DFT results

Within HSE06, ZnCuSr₂O₄ (P4/mmm) (+2% (001) biaxial strain) is found to have a calculated band gap E_g of 0.00 eV.

GaLuO₃ (Imma) was studied in LAK (remark: doubtful), where its harmonic mean of the directional hole effective masses equals 1.343 m0.

Within HSE06, MgCu4P2 (P42/mnm) is found to have an atomic volume of 13.9 Å³/atom.

AlCl3 (R-3) (at 4.5 GPa) was studied in rVV10 (remark: without LO-TO splitting), where its highest-frequency Γ mode without LO–TO splitting equals 439 cm^-1.

Within PET-OMat-S (machine-learned potential), PtRhMo₂ (Pmmm) is found to have a G_VRH of 137.4 GPa, a Young's modulus E in the Hill approximation of 350.3 GPa, a Poisson's ratio (Voigt–Reuss–Hill average) of 0.274, a polycrystalline longitudinal elastic wave velocity v_l of 5.719 km s⁻¹, a transverse sound velocity v_t of the polycrystalline aggregate of 3.190 km s⁻¹ and a Debye temperature Θ_D from the average sound velocity of 428.2 K.

Within LAK, SnCuZr₂ (P4/mmm) (lattice fixed to that of Ti₂CuSn) is found to have an electronic DOS in a window of about ±0.2 eV centered on the Fermi energy of 0.750 states/eV per atom.

Within HSE06, Ag₂Li₄La (I4/mmm) (remark: doubtful: it includes the strain energy of another functional's geometry) is found to have a formation energy of -0.05 eV atom⁻¹.

Within HISS+SOC, Al₃RhCu₂ (Cmmm) is found to have an atomic volume of 13.1 Å³/atom.